Relaxed structures from a DFT study of the reaction N-H* + InCp → N-In* + CpH (first ligand exchange) on β-Si3N4(0001) with 6.0 NH2 and 6.0 NH per nm²

They can include metastable forms, forms that only their symmetry keeps from distorting, and reference structures, such as a clean host or a free molecule. Many lattices were held, and may come from another functional. Learned potentials proposed many of the starting structures, and made any amorphous part.

A slab (44 H, 1 In, 69 N and 45 Si atoms), relaxed in r2SCAN+rVV10 with the first 60 atoms held:
159
Lattice="13.1581 0 0 -6.5791 11.3953 0 0 0 27.5" pbc="T T F"
H 10.907 0.976 6
H 6.859 1.361 6
H 1.971 1.461 6
H 4.328 4.775 6
H 0.28 5.159 6
H 8.55 5.26 6
H -2.251 8.573 6
H 6.859 8.958 6
H 1.971 9.058 6
H 4.546 1.866 6.36
H -0.657 2.727 6.36
H 9.269 3.005 6.359
H -2.033 5.664 6.36
H 5.922 6.525 6.36
H 2.689 6.803 6.359
H 4.546 9.463 6.36
H -0.657 10.323 6.36
H -3.89 10.602 6.359
N 8.772 0 7.197
Si 10.487 0.212 7.197
Si 7.731 1.379 7.197
Si 1.52 2.207 7.197
N -0.203 2.392 7.197
N 4.609 2.426 7.197
N 8.752 2.779 7.197
N 2.193 3.798 7.197
Si 3.908 4.011 7.197
Si 1.152 5.177 7.197
Si 8.099 6.006 7.197
N -1.97 6.225 7.197
N 6.376 6.191 7.197
N 2.173 6.577 7.197
N -4.386 7.597 7.197
Si -2.672 7.809 7.197
Si 7.731 8.975 7.197
Si 1.52 9.804 7.197
N -0.203 9.989 7.197
N 4.609 10.023 7.197
N -4.406 10.375 7.197
N 4.386 0 8.649
N 10.985 1.02 8.649
N 1.97 1.372 8.649
N 6.783 1.406 8.649
Si 5.059 1.591 8.649
Si -1.152 2.42 8.649
Si 9.251 3.586 8.649
N -2.193 3.799 8.649
N 4.406 4.818 8.649
N 0.203 5.205 8.649
N 8.549 5.171 8.649
Si -1.52 5.389 8.649
Si 5.427 6.218 8.649
Si 2.672 7.384 8.649
N 4.386 7.597 8.649
N -2.173 8.617 8.649
N 1.97 8.969 8.649
N 6.782 9.003 8.649
Si 5.059 9.188 8.649
Si -1.152 10.017 8.649
Si -3.908 11.183 8.649
N 8.769 -0.001 10.131
Si 10.49 0.195 10.1
Si 7.738 1.387 10.096
Si 1.508 2.207 10.099
N -0.215 2.382 10.091
N 4.614 2.41 10.095
N 8.76 2.788 10.084
N 2.195 3.797 10.127
Si 3.914 3.997 10.099
Si 1.165 5.191 10.097
Si 8.085 6.007 10.099
N -1.959 6.214 10.088
N 6.36 6.192 10.093
N 2.181 6.594 10.096
N -4.384 7.596 10.133
Si -2.66 7.803 10.105
Si 7.737 8.984 10.101
Si 1.495 9.801 10.111
N -0.23 9.994 10.11
N 4.617 10.008 10.093
N -4.398 10.387 10.097
Si -1.16 2.389 11.548
Si 9.263 3.601 11.532
N 0.222 5.214 11.549
N 8.53 5.166 11.548
Si -1.495 5.364 11.529
N 10.994 0.986 11.557
N 1.954 1.377 11.555
N 6.794 1.435 11.555
Si 5.072 1.585 11.555
N -2.18 3.783 11.612
N 4.413 4.8 11.552
Si 5.411 6.209 11.551
Si 2.656 7.414 11.56
N 4.38 7.595 11.647
N -2.171 8.596 11.572
N 1.948 8.984 11.568
N 6.79 9.009 11.553
Si 5.067 9.181 11.557
Si -1.135 10.002 11.622
Si -3.913 11.197 11.556
N 4.38 0.001 11.673
N -0.161 2.411 12.935
N 4.564 2.455 12.942
N 8.808 2.716 12.908
N -2.036 6.197 12.908
N 6.415 6.212 12.935
N 2.17 6.523 12.938
N 4.557 10.035 12.946
N -4.425 10.314 12.934
Si 10.468 0.209 13.018
Si 7.76 1.373 12.986
Si 1.532 2.211 13.013
Si 3.897 4.033 13.013
Si 1.144 5.16 13.014
Si 8.108 5.991 13.011
Si -2.691 7.764 12.991
Si 7.714 8.944 13.015
Si 1.455 9.812 13.038
N -0.207 10.045 13.022
N 2.195 3.797 13.178
N 8.763 7.583 13.174
N 2.182 11.391 13.188
H 4.096 1.836 13.607
H 9.576 2.648 13.577
H -0.5 3.093 13.614
H -2.46 5.563 13.586
H 2.927 6.483 13.621
H 6.085 6.9 13.613
H 4.09 9.401 13.6
H -3.747 10.374 13.688
N 10.913 1.122 14.422
N 2.096 1.384 14.423
N 6.808 1.524 14.442
H 6.165 2.312 14.427
N 4.336 4.928 14.424
N 0.137 5.075 14.416
N 8.673 5.153 14.413
N 6.721 8.871 14.424
N 2.084 8.979 14.431
H 11.896 1.326 14.541
H 8.403 4.183 14.508
H -0.572 5.785 14.536
N -2.159 8.482 14.484
H 6.025 9.595 14.546
H 1.729 0.465 14.628
H 5.312 5.154 14.557
H 1.793 8.02 14.565
H -1.172 8.308 14.653
In -1.26 10.935 14.864
H 10.504 0.776 15.281
H 7.394 1.571 15.27
H 2.149 1.949 15.26
H 3.9 4.616 15.281
H 0.626 4.883 15.281
H 8.565 5.658 15.283
H -2.698 8.161 15.281
H 7.204 8.658 15.286
H 2.02 9.505 15.295

A slab (44 H, 1 In, 69 N and 45 Si atoms), relaxed in r2SCAN+rVV10 with the first 60 atoms held:
159
Lattice="13.1581 0 0 -6.5791 11.3953 0 0 0 27.5" pbc="T T F"
H 10.907 0.976 6
H 6.859 1.361 6
H 1.971 1.461 6
H 4.328 4.775 6
H 0.28 5.159 6
H 8.55 5.26 6
H -2.251 8.573 6
H 6.859 8.958 6
H 1.971 9.058 6
H 4.546 1.866 6.36
H -0.657 2.727 6.36
H 9.269 3.005 6.359
H -2.033 5.664 6.36
H 5.922 6.525 6.36
H 2.689 6.803 6.359
H 4.546 9.463 6.36
H -0.657 10.323 6.36
H -3.89 10.602 6.359
N 8.772 0 7.197
Si 10.487 0.212 7.197
Si 7.731 1.379 7.197
Si 1.52 2.207 7.197
N -0.203 2.392 7.197
N 4.609 2.426 7.197
N 8.752 2.779 7.197
N 2.193 3.798 7.197
Si 3.908 4.011 7.197
Si 1.152 5.177 7.197
Si 8.099 6.006 7.197
N -1.97 6.225 7.197
N 6.376 6.191 7.197
N 2.173 6.577 7.197
N -4.386 7.597 7.197
Si -2.672 7.809 7.197
Si 7.731 8.975 7.197
Si 1.52 9.804 7.197
N -0.203 9.989 7.197
N 4.609 10.023 7.197
N -4.406 10.375 7.197
N 4.386 0 8.649
N 10.985 1.02 8.649
N 1.97 1.372 8.649
N 6.783 1.406 8.649
Si 5.059 1.591 8.649
Si -1.152 2.42 8.649
Si 9.251 3.586 8.649
N -2.193 3.799 8.649
N 4.406 4.818 8.649
N 0.203 5.205 8.649
N 8.549 5.171 8.649
Si -1.52 5.389 8.649
Si 5.427 6.218 8.649
Si 2.672 7.384 8.649
N 4.386 7.597 8.649
N -2.173 8.617 8.649
N 1.97 8.969 8.649
N 6.782 9.003 8.649
Si 5.059 9.188 8.649
Si -1.152 10.017 8.649
Si -3.908 11.183 8.649
N 8.772 0 10.132
Si 10.493 0.2 10.101
Si 7.738 1.391 10.101
Si 1.505 2.207 10.102
N -0.219 2.39 10.094
N 4.618 2.414 10.094
N 8.76 2.792 10.094
N 2.194 3.797 10.144
Si 3.915 3.999 10.105
Si 1.159 5.189 10.104
Si 8.084 6.005 10.102
N -1.962 6.21 10.094
N 6.359 6.186 10.095
N 2.182 6.589 10.091
N -4.387 7.596 10.132
Si -2.665 7.796 10.101
Si 7.738 8.987 10.101
Si 1.506 9.805 10.101
N -0.219 9.989 10.093
N 4.618 10.011 10.093
N -4.4 10.391 10.093
Si 2.669 7.4 11.55
N 4.386 -0.001 11.644
N 10.992 1 11.556
N 1.949 1.377 11.557
N 6.794 1.421 11.556
Si 5.075 1.586 11.553
Si -1.164 2.408 11.554
Si 9.246 3.6 11.556
N -2.193 3.797 11.647
N 4.408 4.8 11.565
N 0.217 5.214 11.553
N 8.528 5.171 11.555
Si -1.502 5.384 11.556
Si 5.415 6.208 11.556
N 4.387 7.598 11.643
N -2.168 8.599 11.554
N 1.953 8.973 11.553
N 6.794 9.018 11.554
Si 5.075 9.185 11.554
Si -1.163 10.003 11.554
Si -3.911 11.198 11.554
N -0.157 2.424 12.936
N 4.545 2.445 12.933
N 8.756 2.72 12.937
N -2.023 6.249 12.931
N 6.424 6.232 12.935
N 2.182 6.516 12.921
N -0.158 10.017 12.935
N 4.559 10.046 12.937
N -4.398 10.312 12.931
Si 10.476 0.225 13.018
Si 7.724 1.36 13.018
Si 1.535 2.201 13.023
Si 3.898 4.024 13.029
Si 1.115 5.185 13.043
Si 8.119 6.007 13.018
Si -2.681 7.821 13.017
Si 7.725 8.956 13.015
Si 1.536 9.802 13.017
N 2.185 3.799 13.249
N -4.386 7.595 13.181
N 2.192 11.392 13.183
H 4.13 1.8 13.606
H 9.514 2.674 13.619
H -0.501 3.108 13.612
H -2.418 5.617 13.628
H 2.916 6.501 13.629
H 6.1 6.935 13.602
H 4.137 9.411 13.616
H -3.635 10.258 13.608
H -0.496 10.697 13.618
N 10.92 1.128 14.424
N 2.088 1.328 14.403
N 6.717 1.294 14.42
N 4.383 4.91 14.434
N 8.672 5.17 14.424
N -2.24 8.725 14.422
N 6.72 8.889 14.419
N 2.092 8.963 14.422
H 1.789 0.37 14.517
H 6.049 2.043 14.546
H 8.361 4.216 14.549
N 0.216 5.137 14.485
H 5.359 5.187 14.453
H -1.257 8.927 14.55
H 6.045 9.631 14.546
H 11.903 1.326 14.554
H -0.506 5.837 14.61
H 1.758 8.017 14.557
H 10.494 0.798 15.281
H 7.208 1.087 15.28
H 2.197 1.806 15.287
H 4.127 4.47 15.312
H 8.597 5.7 15.282
H -2.663 8.393 15.279
H 7.21 8.679 15.279
H 2.03 9.5 15.278
In 1.361 4.262 16.029

A slab (44 H, 1 In, 69 N and 45 Si atoms), relaxed in r2SCAN+rVV10 with the first 60 atoms held:
159
Lattice="13.1581 0 0 -6.5791 11.3953 0 0 0 27.5" pbc="T T F"
H 10.907 0.976 6
H 6.859 1.361 6
H 1.971 1.461 6
H 4.328 4.775 6
H 0.28 5.159 6
H 8.55 5.26 6
H -2.251 8.573 6
H 6.859 8.958 6
H 1.971 9.058 6
H 4.546 1.866 6.36
H -0.657 2.727 6.36
H 9.268 3.005 6.359
H -2.033 5.664 6.36
H 5.922 6.525 6.36
H 2.69 6.803 6.359
H 4.546 9.463 6.36
H -0.657 10.323 6.36
H -3.89 10.602 6.359
N 8.772 0 7.197
Si 10.487 0.212 7.197
Si 7.731 1.378 7.197
Si 1.52 2.207 7.197
N -0.203 2.392 7.197
N 4.609 2.426 7.197
N 8.752 2.779 7.197
N 2.193 3.798 7.197
Si 3.908 4.011 7.197
Si 1.152 5.177 7.197
Si 8.099 6.006 7.197
N -1.97 6.225 7.197
N 6.376 6.19 7.197
N 2.173 6.577 7.197
N -4.386 7.597 7.197
Si -2.672 7.809 7.197
Si 7.731 8.975 7.197
Si 1.52 9.804 7.197
N -0.203 9.989 7.197
N 4.609 10.023 7.197
N -4.406 10.375 7.197
N 4.386 0 8.649
N 10.985 1.02 8.649
N 1.97 1.372 8.649
N 6.782 1.406 8.649
Si 5.059 1.591 8.649
Si -1.152 2.42 8.649
Si 9.251 3.586 8.649
N -2.193 3.798 8.649
N 4.406 4.818 8.649
N 0.203 5.205 8.649
N 8.549 5.171 8.649
Si -1.52 5.39 8.649
Si 5.427 6.218 8.649
Si 2.672 7.384 8.649
N 4.386 7.597 8.649
N -2.173 8.617 8.649
N 1.97 8.969 8.649
N 6.782 9.003 8.649
Si 5.059 9.188 8.649
Si -1.152 10.017 8.649
Si -3.908 11.183 8.649
Si 10.501 0.193 10.11
Si 7.744 1.389 10.1
Si 1.501 2.211 10.098
N -0.222 2.389 10.097
N 4.623 2.42 10.091
N 8.762 2.792 10.093
N 2.193 3.8 10.129
Si 3.914 4 10.099
Si 1.16 5.189 10.099
Si 8.088 6.007 10.1
N -1.962 6.211 10.095
N 6.363 6.191 10.096
N 2.184 6.589 10.094
N -4.386 7.599 10.133
Si -2.665 7.797 10.099
Si 7.73 8.987 10.105
Si 1.508 9.806 10.096
N -0.216 9.991 10.086
N 4.62 9.999 10.111
N -4.403 10.39 10.09
N 2.195 11.393 10.131
Si 5.088 1.598 11.549
N -2.159 8.602 11.55
Si -1.172 10.02 11.534
Si -3.902 11.216 11.533
N 4.39 0.018 11.616
N 10.98 0.996 11.567
N 1.952 1.384 11.551
N 6.805 1.429 11.557
Si -1.169 2.392 11.562
Si 9.253 3.595 11.555
N -2.188 3.794 11.648
N 4.411 4.803 11.554
N 0.217 5.218 11.553
N 8.539 5.172 11.552
Si -1.502 5.379 11.552
Si 5.418 6.209 11.553
Si 2.672 7.398 11.554
N 1.939 8.965 11.554
N 6.8 9.013 11.572
Si 5.064 9.21 11.625
N 4.389 7.593 11.667
N -0.155 2.415 12.941
N 4.57 2.454 12.936
N 8.767 2.726 12.944
N -2.003 6.248 12.937
N 6.439 6.21 12.931
N 2.176 6.52 12.939
N -0.178 10.069 12.91
N -4.358 10.332 12.913
Si 10.509 0.158 13.036
Si 7.741 1.363 13.018
Si 1.538 2.21 13.016
Si 3.9 4.022 13.012
Si 1.141 5.157 13.015
Si 8.135 6.004 13.013
Si -2.66 7.822 13.012
Si 7.781 8.973 12.989
Si 1.509 9.829 12.984
N 4.565 10 13.023
N 2.196 3.8 13.18
N -4.366 7.591 13.169
N 2.2 11.387 13.189
H 4.144 1.82 13.613
H 9.549 2.639 13.597
H -0.501 3.086 13.627
H -2.433 5.618 13.615
H 2.947 6.43 13.604
H -3.595 10.281 13.59
H -0.502 10.77 13.578
H 6.049 6.779 13.676
N 10.907 1.12 14.432
N 6.73 1.295 14.423
N 2.119 1.379 14.416
N 4.343 4.93 14.418
N 0.147 5.092 14.426
N 8.691 5.179 14.423
H 1.519 7.959 14.396
N -2.223 8.73 14.415
N 1.858 8.918 14.432
H 1.853 0.411 14.535
H 6.061 2.044 14.543
H 8.412 4.214 14.542
H -1.248 8.981 14.519
N 6.896 9.052 14.487
H 11.882 1.333 14.588
H 5.328 5.063 14.601
H -0.536 5.825 14.557
H 6.594 9.998 14.698
In 4.313 8.766 14.94
H 10.452 0.83 15.288
H 7.235 1.113 15.282
H 2.051 1.898 15.281
H 3.852 4.667 15.263
H 0.639 4.878 15.283
H 8.629 5.702 15.286
H -2.615 8.388 15.282
H 7.427 8.692 15.272
H 1.503 9.38 15.264

A slab (44 H, 1 In, 69 N and 45 Si atoms), relaxed in r2SCAN+rVV10 with the first 60 atoms held:
159
Lattice="13.1581 0 0 -6.5791 11.3953 0 0 0 27.5" pbc="T T F"
H 10.907 0.976 6
H 6.859 1.361 6
H 1.971 1.461 6
H 4.328 4.775 6
H 0.28 5.159 6
H 8.55 5.26 6
H -2.251 8.573 6
H 6.859 8.958 6
H 1.971 9.058 6
H 4.546 1.866 6.36
H -0.657 2.727 6.36
H 9.268 3.005 6.359
H -2.033 5.664 6.36
H 5.922 6.525 6.36
H 2.69 6.803 6.359
H 4.546 9.463 6.36
H -0.657 10.323 6.36
H -3.89 10.602 6.359
N 8.772 0 7.197
Si 10.487 0.212 7.197
Si 7.731 1.378 7.197
Si 1.52 2.207 7.197
N -0.203 2.392 7.197
N 4.609 2.426 7.197
N 8.752 2.779 7.197
N 2.193 3.798 7.197
Si 3.908 4.011 7.197
Si 1.152 5.177 7.197
Si 8.099 6.006 7.197
N -1.97 6.225 7.197
N 6.376 6.19 7.197
N 2.173 6.577 7.197
N -4.386 7.597 7.197
Si -2.672 7.809 7.197
Si 7.731 8.975 7.197
Si 1.52 9.804 7.197
N -0.203 9.989 7.197
N 4.609 10.023 7.197
N -4.406 10.375 7.197
N 4.386 0 8.649
N 10.985 1.02 8.649
N 1.97 1.372 8.649
N 6.782 1.406 8.649
Si 5.059 1.591 8.649
Si -1.152 2.42 8.649
Si 9.251 3.586 8.649
N -2.193 3.798 8.649
N 4.406 4.818 8.649
N 0.203 5.205 8.649
N 8.549 5.171 8.649
Si -1.52 5.39 8.649
Si 5.427 6.218 8.649
Si 2.672 7.384 8.649
N 4.386 7.597 8.649
N -2.173 8.617 8.649
N 1.97 8.969 8.649
N 6.782 9.003 8.649
Si 5.059 9.188 8.649
Si -1.152 10.017 8.649
Si -3.908 11.183 8.649
N 8.771 -0.001 10.145
Si 10.494 0.2 10.104
Si 7.738 1.391 10.102
Si 1.504 2.208 10.102
N -0.22 2.392 10.095
N 4.619 2.413 10.093
N 8.759 2.792 10.094
N 2.192 3.799 10.132
Si 3.913 3.998 10.101
Si 1.158 5.19 10.102
Si 8.085 6.007 10.101
N -1.963 6.211 10.094
N 6.361 6.19 10.093
N 2.178 6.593 10.094
N -4.385 7.597 10.132
Si -2.664 7.797 10.102
Si 7.739 8.987 10.101
Si 1.506 9.803 10.104
N -0.218 9.988 10.094
N 4.616 10.01 10.091
N -4.399 10.389 10.094
Si 5.074 9.182 11.55
N 4.385 0.001 11.644
N 10.986 1.002 11.554
N 1.951 1.377 11.555
N 6.797 1.421 11.557
Si 5.074 1.587 11.554
Si -1.166 2.406 11.557
Si 9.246 3.602 11.554
N 10.963 3.798 11.647
N 4.412 4.801 11.553
N 0.214 5.223 11.556
N 8.529 5.174 11.556
Si -1.506 5.385 11.556
Si 5.417 6.206 11.554
Si 2.67 7.399 11.555
N 4.387 7.595 11.643
N -2.166 8.6 11.556
N 1.952 8.975 11.564
N 6.795 9.016 11.553
Si -1.164 10.007 11.553
Si -3.914 11.2 11.555
N -0.157 2.425 12.933
N 4.55 2.451 12.93
N 8.756 2.721 12.937
N 6.421 6.222 12.936
N -2.021 6.251 12.937
N 2.187 6.514 12.935
N -0.157 10.033 12.934
N 4.552 10.045 12.921
N -4.404 10.322 12.936
Si 10.511 0.239 13.043
Si 7.717 1.367 13.024
Si 1.533 2.21 13.018
Si 3.894 4.026 13.014
Si 1.142 5.16 13.018
Si 8.115 6.009 13.018
Si -2.684 7.824 13.018
Si 7.722 8.963 13.017
Si 1.535 9.805 13.028
N 8.775 0.006 13.25
N 2.191 3.799 13.181
N -4.388 7.599 13.182
H 4.12 1.818 13.607
H 9.52 2.676 13.613
H -0.508 3.082 13.63
H -2.441 5.617 13.619
H 2.96 6.439 13.6
H 6.083 6.906 13.615
H 4.173 9.417 13.629
H -3.646 10.276 13.619
H -0.506 10.717 13.606
N 6.683 1.322 14.403
N 2.098 1.377 14.423
N 4.339 4.929 14.418
N 0.142 5.101 14.424
N 8.674 5.173 14.425
H 1.821 7.955 14.442
N -2.239 8.728 14.422
N 2.06 8.941 14.433
N 6.716 8.899 14.422
N 10.917 1.041 14.487
H 6.003 2.061 14.516
H 5.32 5.142 14.544
H -0.528 5.849 14.546
H -1.257 8.934 14.549
H 1.782 0.425 14.552
H 11.883 1.316 14.616
H 8.355 4.222 14.554
H 6.065 9.662 14.557
H 7.048 0.995 15.287
H 2.025 1.91 15.28
H 3.914 4.608 15.278
H 0.641 4.908 15.283
H 8.602 5.707 15.281
H -2.664 8.403 15.281
H 7.213 8.685 15.277
H 1.793 9.373 15.311
In 9.591 0.462 16.028
